Calculated properties

[DFT (r2SCAN)] VFeGe (C2/m): number of electrons in occupied 4p states per Ge atom = 3.2, occupied Ge 4p band center relative to the Fermi level = -4.29 eV
[GW (G0W0@r2SCAN)] Ag2Al2SeS3 (C2, No. 5): calculated energy band gap = 3.21 eV
[r2SCAN shifted to the HSE06 gap] Cs2Pu(PO4)2 (P-3m1, No. 164): n∞ = 1.63, ε_inf = 2.67, index of refraction at 589 nm = 1.66, optical anisotropy Δn in the long-wavelength limit = 0.033, 589 nm birefringence = 0.041, Abbe no. = 26
[DFT (r2SCAN)] SrSc4Cu5 (P4/mmm): maximum ρλ over the transport axes = 25.6 ×10⁻¹⁶ Ω m²
[r2SCAN+U] ludlamite (Fe3(PO4)2·4H2O): calculated volume deformation potential of the minimum direct band gap = -1.37 eV, slope of ln(magnetic moment) vs. ln(volume) = 0.02, bulk modulus B = 67.9 GPa
[r2SCAN with spin–orbit coupling] RbLaCdCl6 (P-31c, No. 163): valence-band spin splitting = 0.00 meV, coefficient α of the SOC-induced valence-band spin splitting = 0.00 eV Å, spin-orbit-induced spin splitting in the conduction band = 0.00 meV, spin-splitting parameter α of the conduction band = 0.00 eV Å
[DFT (r2SCAN)] SrAg4Bi2 (R-3m, No. 166): ΔEf = -0.25 eV atom⁻¹
[DFT (r2SCAN)] Sc3Al (Pm-3m, No. 221): interband part of Im ε(ω) at a photon energy of 0.5 eV = 49, interband part of Im ε(ω) at a photon energy of 0.75 eV = 38, interband part of Im ε(ω) at a photon energy of 1 eV = 30, interband part of Im ε(ω) at a photon energy of 1.25 eV = 35, interband part of Im ε(ω) at a photon energy of 1.5 eV = 32, interband part of Im ε(ω) at a photon energy of 2 eV = 16
[DFT (r2SCAN)] CaMg2Ga (Cmcm, No. 63): compression modulus = 40 GPa
[DFT (r2SCAN)] CaLaGa3S7 (P2_1, No. 4): K/G = 2.33, longitudinal wave velocity = 4.84 km s⁻¹, shear sound velocity = 2.53 km s⁻¹, average sound velocity = 2.83 km s⁻¹, Debye temperature TD = 292 K, κ_min = 0.66 W m⁻¹ K⁻¹
[DFT (r2SCAN)] HfTaN (P4/nmm, No. 129): number of electrons in occupied 5d states per Hf atom = 2.5, occupied Hf 5d band center relative to the Fermi level = -3.79 eV, number of electrons in occupied 5d states per Ta atom = 3.9, occupied Ta 5d band center relative to the Fermi level = -2.13 eV, number of electrons in occupied 2p states per N atom = 4.1, occupied N 2p band center relative to the Fermi level = -5.59 eV
[DFT (r2SCAN)] Sr6Mg23 (Fm-3m, No. 225): modulus of rigidity (G) = 19.4 GPa, Young's modulus E = 47.8 GPa, lateral contraction ratio ν = 0.23, crystallographic density Dx = 2.18 g/cm³, bulk modulus B = 29.9 GPa, universal anisotropy index (5G_V/GR + KV/KR − 6) = 0.50
[r2SCAN+U] CsCoRe2O8 (C2/m, No. 12): ΔEf = -1.85 eV atom⁻¹
[DFT (r2SCAN)] SrEuZn2O2S2 (P3m1): magnitude of the Eu quadrupole coupling constant = 417 MHz, highest Eu NQR frequency = 125 MHz
[r2SCAN+U] LiCaPuO5 (C2/c, No. 15): atomic volume = 13.8 Å³/atom
[r2SCAN+rVV10 shifted to the HSE06 gap] NaGaSeS (I2_12_12_1, No. 24): n∞ = 2.20, ε_inf = 4.84, index of refraction at 589 nm = 2.30, optical anisotropy Δn in the long-wavelength limit = 0.076, 589 nm birefringence = 0.073, Abbe no. = 16